Simulation summary

Task: estimate the HSE06 result for the Sn_Si–Ge_Si pair in low quartz (O₂Si) (M_tot = 0 μ_B at q = 0, M_tot = 1 μ_B at q = -1) (remark: the same atoms are lower as another defect).
Answer: transition level above valence band (0/-1) 6.08 eV and transition level below conduction band (0/-1) 1.74 eV